DFT results

Compound & Symmetry & Functional & Remark & E_mix (ref. Mg2Si and Zn2Si, both Fm-3m) [meV per atom] \\
\hline
MgZnSi & F-43m & DFT-r2SCAN & doubtful & -9.778 \\